First-principles data

compound & space group & case & functional & remark & result \\
\hline
M-phase (P21/c) ZrO$_2$ ($\bar{1}$11) film with 6 layers of metal ions and vacuum on both sides & - & clean surfaces, 2 Y substituting for Zr and 1 O vacancy per 44 Å² cell, dopants in the subsurface (second) cation layer & LDA on r2SCAN+rVV10 geometries & the same calculation in r2SCAN+rVV10 missed its lab check & E$_{seg}$ (vs. film center, negative = favorable) -0.361 eV per Y \\
the gas-phase protolysis NbBr5 + N2H4 → Nb(NH2NH)Br4 + HBr & - & - & ωB97X-D3(BJ) & - & r(Nb–Br) of the reacting bond in the first reactant 2.45 Å; Mayer's bond order for the reacting niobium-bromine bond in the first-listed reactant 1.16; first reactant's Hirshfeld charge on niobium 0.61 e; d(H–N) of the reacting bond in the second reactant 1.02 Å; Mayer bond index for the H-N bond that reacts in the second reactant 0.99 \\
HCN* → CN* + H* on the Si-terminated tetragonal MoSi$_2$(112) surface & - & - & RPBE//rev-vdW-DF2 & - & transition-state level on the energy profile, with the gas-phase reactant as zero 0.35 eV \\
the reaction SiH* → H* + Si* on Ru(10-11) & - & - & RPBE//rev-vdW-DF2 & the saddle is mainly another motion than the bond's breaking & forward activation barrier from the adsorbed reactant 0.57 eV \\
polar o-phase (Pca21) HfO$_2$ (001) film with 6 layers of metal ions and vacuum on both sides & - & 1×2 slab, polar direction c, coverage of 2 OH⁻ (positive face) and 2 H⁺ (negative face) per 52 Å² cell, 1 substitutional Ti per cell on the Hf sublattice in the negative face's first cation plane & one-shot HSE06 on r2SCAN+rVV10 orbitals and geometries & the same calculation in r2SCAN+rVV10 missed its lab check & Ti seg. energy vs. mid-film position (favorable when negative) -0.696 eV per Ti \\
Ti at the Mo(110)/Ru(0001) coincidence interface & - & 1 solute per 1.05 nm², 15:16 surface unit cell match, twist angle 24.7°, Ru strain 3% and 0.9% & r²SCAN & not checked against measurements; an idealized interface, with no sites tried inside the Ru & ΔE$_{seg}$ (free surface) for a solute moving from a bulk Mo substitutional site onto the Mo fracture surface, negative if bound -0.08 eV \\
amorphous In-Zn oxide (In:Zn = 1:3) & - & Zn atom (bonded to 4 O; 2.65 Å from the defect) at interstitial H (charge -1; as H on metal; nearest metals Zn at 1.7 Å, Zn at 1.7 Å, Zn at 2.6 Å, Zn at 2.6 Å and Zn at 2.7 Å) & r²SCAN & not checked against measurements; a learned potential made the glass; usually not the lowest form at this charge; without the cell's charged background, about 0.2 eV higher per unit of positive charge; with the core hole its sign may differ & Zn 1s binding energy shift in the initial-state approximation, relative to the Zn mean in the pristine film -0.41 eV; ΔE$_B$(Zn 1s, initial state) with respect to the same site in the defect-free cell -0.04 eV \\
gaseous Ru(acac)(cod) & - & name: (acetylacetonato)(1,5-cyclooctadiene)ruthenium & binary-encounter-Bethe (BEB) theory on Hartree-Fock orbitals with an ωB97M-V threshold & not checked against measurements; Hartree-Fock's electronic state may differ from DFT's & total electron-impact ionization cross section at 50 eV 35.9 Å²; total electron-impact ionization cross section at 70 eV 38.5 Å²; total electron-impact ionization cross section at 100 eV 37.9 Å²; total electron-impact ionization cross section at 200 eV 30.7 Å²; total electron-impact ionization cross section at 500 eV 18.2 Å²; total electron-impact ionization cross section at 1000 eV 11.1 Å² \\
body-centered cubic Ta & - & substitutional scandium atom (Sc$_{\mathrm{Ta}}$) & r²SCAN & the same calculation in PBEsol missed its lab check & trace of the relaxation volume tensor 3.6 Å³; dE_f/dε for biaxial strain in the (110) plane, tension positive -44 meV/%; formation energy change per unit tensile strain under [100] uniaxial stress -11 meV/% \\
the gas-phase reaction MoOF4 + cyclo[CH2SiH2CH2SiH2] → MoO(CH2SiH2CH2SiH2F)F3 & - & second reactant: a molecular model of a carbosilane ring of two Si; surface modeled: a low-k organosilicate & transition-state theory with Eckart tunneling on CCSD(T)//ωB97X-D3(BJ) (ωB97X-V for some structures) & not checked against measurements; its basis overbinds saddles with such heavy atoms, so the barrier is probably too low & common logarithm of the high-pressure limiting rate coefficient in cm³ molecule⁻¹ s⁻¹ at 100 °C -25.9; common logarithm of the high-pressure limiting rate coefficient in cm³ molecule⁻¹ s⁻¹ at 200 °C -23.5; common logarithm of the high-pressure limiting rate coefficient in cm³ molecule⁻¹ s⁻¹ at 300 °C -21.9; common logarithm of the high-pressure limiting rate coefficient in cm³ molecule⁻¹ s⁻¹ at 400 °C -20.7 \\
MoO$_2$Cl$_2$* → MoOCl$_2$* + O* on Mo(110) precovered with 10.7 H/nm² & - & supercell area of 1.12 nm² & RPBE//rev-vdW-DF2 & the layer rearranges into a higher form than its reference, and a lower one may exist; it may split as it lands & forward activation barrier from the adsorbed reactant 0.04 eV \\
Mo at the coincidence-site interface formed by Ru(0001) and low (α) quartz SiO$_2$(0001) with O termination & - & 0.82 nm² of interface per solute atom, surface cell ratio 13:4, relative rotation 13.9°, residual SiO$_2$ strain -0.9% / -0.9% & GGA-PBEsol & the same calculation in r2SCAN missed its lab check; an idealized interface, with no sites tried inside the SiO2; the fracture surfaces are metastable; the bare oxygen-rich face may have a lower form & Rice-Wang strengthening energy per solute atom (positive = strengthening, negative = embrittling), solute remaining on the Ru surface 0.83 eV \\
amorphous In-Ga-Zn oxide (In:Ga:Zn = 2:1:1) & - & In atom (bonded to 5 O; 3.66 Å from the defect) at an O vacancy holding one H (charge -1; as H on metal; the missing O was bonded to 1 In and 2 Ga; nearest metals Ga at 1.8 Å, In at 2.1 Å, Ga at 2.7 Å, In at 3.2 Å and Zn at 3.3 Å) & r²SCAN & not checked against measurements; a learned potential made the glass; it may ionize in a larger cell; metals trap two of the electrons, and in HSE06 such forms are almost never as stable as charge +1; includes a lasting rearrangement of the glass; without the cell's charged background, about 0.2 eV higher per unit of positive charge; with the core hole its sign may differ & In 1s binding energy shift in the initial-state approximation, relative to the In mean in the pristine film -0.02 eV; ΔE$_B$(In 1s, initial state) with respect to the same site in the defect-free cell -0.24 eV \\
monoclinic HfO2 & P21/c & F on O's site next to a vacancy of O, on the O site with 3 Hf neighbours at a mean 2.08 Å and the O site with 3 Hf neighbours at a mean 2.08 Å, net spin 0 μB at charge +3 and 1 μB at charge +2 & HSE & the pair isn't bound at some charges; such barriers missed their lab check, and real ones can be far lower & classical electron-capture energy barrier from the crossing of the configuration-coordinate curves, initial charge +3 0.20 eV; ΔE$_b$ for e⁻ capture (Marcus), initial charge state +3 0.16 eV \\
amorphous InZnO_x (In/Zn = 1/1) & - & Zn atom (bonded to 5 O at 2.06 to 2.22 Å), defect-free quenched configuration #2 & HSE06 on r2SCAN geometries & such values missed their lab check; a learned potential made the glass & ⁶⁷Zn quadrupole coupling C_Q (eQV_zz/h) 23.9 MHz \\
gaseous SiCpH⁺ & - & doublet, cation of: (cyclopentadienyl)hydridosilicon & ωB97X-D3(BJ) & - & zero-point energy 2.501 eV \\
tricarbonyl(2,3-dimethylbutadiene)ruthenium adsorbed on amorphous SiO2 with 2.1 OSiMe3 and 2.1 OH per nm² & - & coverage 0.69 per nm², intact & r2SCAN+rVV10 & one small patch, and a learned potential made the glass; the surface is metastable, as it has a lower form & d$_{min}$(H_ads···O_surf), nonbonded 2.52 Å \\
alpha-Al$_2$O$_3$ & R$\bar{3}$c & substitutional gold on the aluminum site (Au$_{\mathrm{Al}}$), lowest-energy configuration for each charge state & r²SCAN & not checked against measurements & transition level ε(−/0) measured from the VBM 3.07 eV; dε(0/-1)/dP, referenced to the VBM 15 meV/GPa; linear pressure coefficient of E$_{CBM}$ − ε(0/-1) 34 meV/GPa \\
a free-standing (112) film of 8 cation layers cut from tetragonal (P42/nmc) ZrO2 & - & indexed on a 3.6 × 3.6 × 5.2 Å cell, with 1 NH3 taken up on each face per 37 Å² cell & r2SCAN on r2SCAN+rVV10 geometries & not checked against measurements; it may have no barrier to the lower form; only metastable & surface energy σ (mean of both faces, relative to the crystal and free NH3 at 0 K) 1.0 J/m^2; excess energy over the bulk monoclinic (P21/c) polymorph and free NH$_3$ molecules at 0 K 381.6 meV per cation; ΔE per adsorbed NH$_3$ with respect to the clean film (negative when adsorption is favored) -1.537 eV \\
gas-phase ion-pair formation e⁻ + PhCN → Ph⁺ + CN⁻ + e⁻ & - & parent molecule: benzonitrile & PBE0-D3(BJ)//ωB97X-D3(BJ) & not checked against measurements & thermodynamic energy threshold E$_{thr}$ at 0 K 10.25 eV \\
gaseous Ti(C5Me5)(OMe)3⁺ & - & doublet, cation of: trimethoxo(pentamethylcyclopentadienyl)titanium & ωB97X-D3(BJ) & - & distance from the Ti centre to the nearest ligand C atom 2.447 Å; longest Ti–C distance from the central atom to a ligand 2.551 Å; central atom–ligand distance d(Ti–O) 1.767 Å; smallest C5Me5-Ti-O angle 109 degrees; largest C5Me5-Ti-O angle 118 degrees; smallest angle subtended at titanium by two bonded oxygen atoms 104 deg \\
amorphous InGaO_x (In/Ga = 1/2) & - & In atom (bonded to 5 O; to 6 O without the defect; 3.98 Å from the defect) at an O vacancy holding one H (charge -1; as H on metal; the missing O was bonded to 1 In and 3 Ga; nearest metals In at 2.0 Å, Ga at 2.1 Å, Ga at 2.2 Å, Ga at 2.4 Å and Ga at 3.2 Å) & r²SCAN & such values missed their lab check, which had only other elements; a learned potential made the glass; metals trap two of the electrons, and in HSE06 such forms are almost never as stable as charge +1 & nuclear quadrupole interaction constant C_Q(¹¹⁵In) -260 MHz; electric field gradient asymmetry parameter 0.88 \\
otherwise H-covered Si(001)-2×1 with unrebonded SB steps & - & reaction GeH2(g) → GeH2* (addition to dangling bonds; the Ge atom bridges the two sites) at two neighbouring atoms of a step's edge (bare Si and bare Si), 4.73 nm² cell & r2SCAN+rVV10 & - & length of the shorter of the two newly formed Ge–Si bonds in the product 2.47 Å; length of the longer of the two newly formed Ge–Si bonds in the product 2.47 Å \\
gaseous SbOCl2⁻ & - & singlet, anion of: dichlorooxoantimony & ωB97X-D3(BJ) & - & harmonic vibrational frequency of mode 1 of 6 (ascending order) 103 1/cm; harmonic vibrational frequency of mode 2 of 6 (ascending order) 177 1/cm; harmonic vibrational frequency of mode 3 of 6 (ascending order) 200 1/cm; harmonic vibrational frequency of mode 4 of 6 (ascending order) 279 1/cm; harmonic vibrational frequency of mode 5 of 6 (ascending order) 305 1/cm; harmonic vibrational frequency of mode 6 of 6 (ascending order) 867 1/cm \\
bilayer of α-In2Se3-type Ga2Se3 (fourfold side down) in AbBcA BaAcB stacking & - & site order: bottom to top, uppercase = anion & HSE06 on r2SCAN+rVV10 geometries & not checked against measurements & valence band edge position E$_V$ relative to E$_{vac}$ above the slab (at 0.32 of the path from Γ to M) -6.626 eV; contribution of layer 1 from the bottom to the valence band maximum 0.00 %; contribution of layer 2 from the bottom to the valence band maximum 100 %; zone-center conduction-band minimum (CBM) measured from the upper-surface vacuum level -6.016 eV; share of the CBM partial charge density in layer 1 from the bottom 96 %; share of the CBM partial charge density in layer 2 from the bottom 4 % \\
phosphorus at the coincidence-lattice interface of rhodium (111) with the oxygen-terminated (0001) face of α-quartz SiO$_2$ & - & most stable solute position, Γ = 1/0.81 atoms/nm², 13:4 interface supercell, twisted by 13.9°, SiO$_2$ lattice strained -1.5% and -1.5% & r²SCAN & an idealized interface, with no sites tried inside the SiO2; a lower, rearranged form isn't counted & minimum P-O distance from the solute 1.59 Å; minimum P-Rh distance from the solute 2.14 Å; net atomic charge of the P solute (Bader) 1.88 e; Voronoi cell volume of the P solute 9.9 Å³ \\
α-Ge & - & substitutional oxygen atom (O$_{\mathrm{Ge}}$) & HSE & an unsure finite-size correction; a charge may not be stable; not converged with the cell's size; spin-orbit coupling matters here, and is left out; a less sure level; this method missed its lab check & transition level ε(2−/−) measured from the VBM 0.60 eV; transition level ε(2−/−) measured down from the CBM 0.16 eV \\
amorphous Ta$_2$O$_5$ with 4.7×10¹⁴ OH/cm² & - & MoO2Cl2 adsorbed on a full inhibitor layer of trimethoxy(propyl)silane (bound by Si(nPr)(OMe)3 + H* → SiC5H13O2* + CH4O; 1.6 per nm²), surface cell area 1.27 nm² & transition-state theory on ωB97M-V//r2SCAN+rVV10 & not checked against measurements; one patch of a glass that a learned potential made; the slab has a lower form; with estimated vibrations & Arrhenius E$_a$ for molecular desorption at 400 °C 0.90 eV; log10 of the molecular desorption rate constant in s⁻¹ at 250 °C 9.2; log10 of the molecular desorption rate constant in s⁻¹ at 400 °C 11.1; log10 of the molecular desorption rate constant in s⁻¹ at 550 °C 12.3 \\
Zn_2 on clean Ti-terminated TiN(111) & - & without surface reaction & r2SCAN+rVV10 & this method missed its lab check; the program warned about an electronic state; the slab's magnetism may be an artefact & energy of the heaped or upright form less the flat-lying form 1.41 eV \\
elementary step *PH$_3$ → *PH$_2$ + *H on the Ni/Si-terminated (010) facet of NiSi in the cell setting with b < a < c & - & - & harmonic transition-state theory on optB88-vdW//rev-vdW-DF2 & the same calculation in rev-vdW-DF2 missed its lab check on barriers & log10 of the rate constant of the forward reaction in s⁻¹ at 200 °C 7.5; log10 of the rate constant of the forward reaction in s⁻¹ at 300 °C 8.3; log10 of the rate constant of the forward reaction in s⁻¹ at 400 °C 8.9; log₁₀(k_−1/s⁻¹), reverse step, per site with θ = 1 for each reacting adsorbate, T = 300 °C 3.1; log10 of the reactive sticking probability at 300 °C -0.1 \\
gas-phase reaction SbF3 → SbF2 + F & - & - & PBE0-D3(BJ) & - & d$_{reactant}$(Sb-F), leaving ligand 1.886 Å; Wiberg-Mayer bond order to the leaving group (total) 0.66; k$_{rel}$ (relaxed force constant) of the bond undergoing dissociation 405 N/m; sum of Bader atomic charges over the leaving ligand in the reactant -0.71 e; vertical bond dissociation energy, electronic energy only 479 kJ mol⁻¹ \\
F on O's site in amorphous InGaZnO4 of low density (5.53 g/cm³) & - & at an O site originally bonded to In at 2.13 Å, In at 2.16 Å, In at 2.22 Å, In at 2.34 Å, Fermi level at the conduction band minimum, against ½F2 and ½O2 & HISS & a learned potential made the glass; not checked against measurements; one site in one model & formation energy in charge state +1 -0.36 eV \\